First-principles data

formula & symmetry & functional & bulk modulus K [GPa] \\
\hline
Ti$_2$VIn & Cmcm, no. 63 & r²SCAN+rVV10 & 109 \\
Mn$_2$Fe & I4/mmm, no. 139 & r²SCAN & 98 \\
Ni$_{11}$Ge$_2$Se$_4$ & P$\bar{4}$m2, no. 115 & r²SCAN+rVV10 & 81 \\
Bi$_2$Ge$_2$Se$_5$ & P$\bar{3}$m1, no. 164 & r²SCAN+rVV10 & 40 \\
HfCu2 & P6/mmm & r²SCAN & 141 \\
Zr$_3$CBi & Pnma, no. 62 & r²SCAN & 138 \\
Nd(OH)2Cl & P21/m & r²SCAN & 60 \\
scandium oxyorthosilicate (Sc$_2$SiO$_5$) & C2/c, no. 15 & r²SCAN & 164 \\